DFT results

Compound  Case  Functional  Remark  Energy barrier to migrate 10 Å from the most stable site [eV]
interstitial Ru in amorphous ZrSiO$_{4}$  q = 0 e, averaged over the simulation cells  PBEsol on r2SCAN geometries  not checked against measurements; a learned potential made the glass; an electronic state is unsure  2.26
interstitial Mo in amorphous ZrSiO$_{4}$  q = 0 e, averaged over the simulation cells  DD-PBE0 on r2SCAN geometries  not checked against measurements; a learned potential made the glass; charge or spin leaves the guest in some cells; an electronic state is unsure  2.22
an extra Ir atom in amorphous WO3  charge +3, mean over cells  r2SCAN+rVV10 on r2SCAN geometries  not checked against measurements; a learned potential made the glass; a saddle is unconfirmed; the glass settles at the lowest site, which raises the barrier; may be too low, as a lower state was found; a lower path may be missing  3.57
interstitial Ir in amorphous TiSi$_{2}$O$_{6}$  q = +1 e, averaged over the simulation cells  PBEsol on r2SCAN geometries  not checked against measurements; a learned potential made the glass; a lower path may be missing  2.35
interstitial Co in amorphous Zr$_{2}$Al$_{2}$O$_{7}$  q = 0 e, averaged over the simulation cells  r²SCAN  not checked against measurements; a learned potential made the glass; charge or spin leaves the guest in some cells; a lower path may be missing  1.91
interstitial Ni in amorphous As$_{2}$Se$_{3}$  q = +1 e, averaged over the simulation cells  HSE06 on r2SCAN geometries  the same calculation in r2SCAN missed its lab check; a learned potential made the glass; an electronic state is unsure; the guest binds to a flaw of the glass in some cells; a lower path may be missing  1.12
an extra Co atom in amorphous SnO2  charge +2, mean over cells  r²SCAN  not checked against measurements; a learned potential made the glass; a lower path may be missing  2.62
interstitial Hf in amorphous InGaZnO$_{4}$  q = +4 e, averaged over the simulation cells  r2SCAN+rVV10 on r2SCAN geometries  not checked against measurements; a learned potential made the glass; a lower path may be missing  4.49